formula; space group; theory; remark; E_form [eV atom⁻¹]
TiTaAl₂; P4/mmm, no. 123; BLYP; -; -0.32
Li2TaVO6; R3; DFT (PBE); -; -2.50
Ga2Al3Sb2As3; Cm; DFT (PBE); doubtful: it includes the strain energy of another functional's geometry; -0.31
Cr₃AlB₄; Pmmm, no. 47; PET-OMat-S (machine-learned potential); -; -0.44
NbRu₂Al; Fm-3m, no. 225; LAK; -; -0.82
Al₃P₂As; P3m1, no. 156; SevenNet-0 (machine-learned potential); -; -0.59
HfZrN2; Pmmn; MACE-MPA-0 (machine-learned potential); -; -1.75
Fe3CoNi8; P2/m; PET-OMat-S (machine-learned potential); -; -0.08